At the r²SCAN level, Cs₃SO₄F [#215] shows a CBM effective mass of 0.47 m_0.

At the LDA level, GaAl2B2As5 [R3m] (remark: doubtful: the gap is so narrow that the bands may be inverted) shows a CBM effective mass of 0.23 m_0.

At the GGA-PBEsol level, Ba₂PSbO₆ [#225] shows a CBM effective mass of 0.39 m_0.

At the r2SCAN+D3(BJ) level, Nb₃VS₁₀ [#6] (remark: doubtful) shows a CBM effective mass of 0.46 m_0.

At the TM level, SrSn₂S₃ [#164] shows a CBM effective mass of 0.23 m_0.

According to r2SCAN+rVV10, VCdBr₄ [#12] has a CBM effective mass of 0.36 m_0.

According to r²SCAN, Rb₃AgO₂ [#72] has a CBM effective mass of 0.64 m_0.

According to LDA, AgLiSn₂Br₆ [#146] has a CBM effective mass of 0.88 m_0.

At the r2SCAN+SOC level, Na₂ScInI₆ [#146] shows a CBM effective mass of 1.28 m_0.

According to GAM, ordered Rb₀.₅K₁.₅S [#115] has a CBM effective mass of 0.36 m_0.

According to TASK, SrMgNBr [#166] (remark: doubtful) has a CBM effective mass of 0.30 m_0.

According to r2SCAN+SOC, NaCu₃SSe [#156] has a CBM effective mass of 0.28 m_0.

According to GGA-PBEsol, Cd₄Zn₂Se₃STe₂ [#5] has a CBM effective mass of 0.06 m_0.

At the WC level, ordered CdBr₁.₅Cl₁.₅ [#5] shows a CBM effective mass of 1.16 m_0.

According to r2SCAN+rVV10, Sc₂Se₃ [#62] has a CBM effective mass of 0.56 m_0.

According to vdW-DF-cx, Fr₂Li₂Hg₂TeSe₃ [#5] has a CBM effective mass of 0.11 m_0.

According to GGA-PBEsol, In2Al3As2Sb3 [R3m] (remark: doubtful: the gap is so narrow that the bands may be inverted) has a CBM effective mass of 0.03 m_0.

According to MS1, Na₂GeBr₄ [#65] has a CBM effective mass of 0.63 m_0.

According to r²SCAN, NaBaSF [P4/nmm] has a CBM effective mass of 0.41 m_0.

At the TASK level, Ag2CdSiS2Se2 [Fmm2] shows a CBM effective mass of 0.22 m_0.

According to TM, GaAlBAs₃ [#156] has a CBM effective mass of 0.13 m_0.

According to r²SCAN, BeZn2HgTe4 [P-42m] (remark: doubtful) has a CBM effective mass of 0.15 m_0.

At the r²SCAN level, Li4Mg2Cd2BiSb3 [Fmm2] shows a CBM effective mass of 0.11 m_0.

At the AK13 level, Sr₂CaI₆ [#189] shows a CBM effective mass of 1.00 m_0.